Calculated properties

Formula, Symmetry, Case, Theory, Remark, Result
dinickel silicide, Pnma, "V_Ni–B complex, the lowest of the inequivalent Ni sites, B next to 8 Ni, one Si atom moved from its own site to a site of Ni", r2SCAN meta-GGA, -, minimum B-Ni distance 2.00 Å; d(B–V_Si) with the vacancy at the nearest ideal Si site 0.36 Å
amorphous Al2O3 (bare surface), -, "etch step *AlCl + HCl(g) → *AlCl-Cl + H (on 1 Cl) (HCl splitting its H-Cl bond; once the site has reacted with 1 HCl), at a site with one Al that starts bonded to O at 1.71, O at 1.79, O at 1.82 and Cl at 2.11 Å, 1.11 nm² cell", r2SCAN+rVV10, not checked against measurements; a lower path may exist; one patch of a glass that a learned potential made; other bonds change too; the product isn't quite the equation's, reverse barrier 0.71 eV
m-hafnium oxide, -, "oxygen vacancy paired with yttrium at the hafnium position, on the O site with 3 Hf neighbours at a mean 2.08 Å, net spin 0 μB at charge +1 and 1 μB at charge 0, in a metastable form at charge 0", DD-r2SCAN, such values missed their lab check, emission bandwidth at 0 K for electron capture by a center of charge +1 0.53 eV
β-ZrF4(100), -, "reaction Zr* + 4 F* + Hacnac(g) → Zr vacancy + ZrF3(acnac)(g) + HF(g) (acnac = 4-iminopent-2-en-2-olate) at a top Zr atom (originally bonded to 6 F), 1.54 nm² cell", rev-vdW-DF2//r2SCAN+rVV10, r2SCAN+rVV10 missed its lab check on which materials etch, overall ΔE per removed atom 2.50 eV